Compound; System; Functional; Remark; Quadrupole coupling C_Q of ²H [MHz]; Field-gradient asymmetry η
In-Ga-Zn oxide (amorphous, 2:1:1 metal atomic ratio); "H atom (neighbours In at 1.77 Å (which has 4 O), In at 2.30 Å (4 O); nearest O at 2.49 and 2.51 Å) at an O vacancy with one H 2.6 Å away (charge -1; as H on metal; the missing O was bonded to 2 In and 2 Zn; the metals nearest to the vacant site are Zn at 1.6 Å, In at 1.9 Å, In at 2.1 Å, Zn at 2.5 Å and Zn at 3.5 Å)"; LAK on r2SCAN geometries; "such values missed their lab check, which had only other elements; a learned potential made the glass; metals trap two of the electrons, and in HSE06 such forms are almost never as stable as charge +1"; 0.065; 0.06